{"compound": "β-Si3N4(0001) with 6.0 NH2 and 6.0 NH per nm²", "system": "surface N atom (bonded to 2 H and Si, and to Hf of the adsorbate; donating an H bond to N; 0.1 Å above the adsorbate-free surface's top heavy atom; one of 3 alike) beside the adsorbed product of the step Hf-N-H* + AlCl3 → Hf-N-AlCl2* + HCl (earlier: HfCl4 binds at N-H and loses Cl as HCl, then NH3 replaces the grafted group's Cl with NH2, releasing HCl (three times)), coverage 0.67 per nm²", "method": "HSE06 ΔSCF on r2SCAN+rVV10 geometries", "remark": "its lab check passed, but had no case like this; the product may have lower forms", "EB(N 1s) (adsorbate-free surface E_vac = 0, calibrated to one experimental line) [eV]": 402.23, "XPS chemical shift of N 1s from the substrate component [eV]": 1.79}
{"compound": "SiO2 (amorphous, Si-CH3 coverage 4.1 nm⁻²)", "system": "N atom (in a molecule with no bond to the surface; bonded to C and N) of intact adsorbed 1,2,4-triazole, at a coverage of 0.69/nm²", "method": "PBEsol ΔSCF on r2SCAN+rVV10 geometries", "remark": "its lab check passed, but had no case like this; one small patch, and a learned potential made the glass", "EB(N 1s) (adsorbate-free surface E_vac = 0, calibrated to one experimental line) [eV]": 404.12}